Compound; Space group; System; Functional; Result
Na3MoO5; I4/mmm, tetragonal; -; r²SCAN+rVV10; "density 3.14 g/cm³; energy above competing phases 53 meV/atom; cohesive energy 4.62 eV/atom"
TiV5Ga2; Pmmm; -; r2SCAN; "density 6.38 g/cm³; cohesive energy 4.47 eV/atom; states at Fermi level 0.852 per eV per atom"
monoclinic CuO; C2/c; double counting: following, bands: r2scan, kelvin: 600; r²SCAN+DMFT at 600 K, paramagnetic; paramagnet's largest lasting local moment along one axis by DMFT 0.82 μB
Sc3Ru4Zn5(01-13) slab; P-3m1, trigonal; -; r2SCAN; work function 3.9 eV
ScRuMoO6; Cmm2, orthorhombic; -; r2SCAN; "density 5.55 g/cm³; energy above competing phases 85 meV/atom; cohesive energy 5.92 eV/atom; states at Fermi level 0.17 per eV per atom"
Ti2OSe2; P-3m1, trigonal; -; r²SCAN+rVV10; formation energy -1.9 eV/atom
ZnInHfN3; P21, monoclinic; -; r²SCAN+rVV10; theoretical band gap 1.9 eV
LuNbGe; Pnma, orthorhombic; -; r2SCAN; volume 20 Å³/atom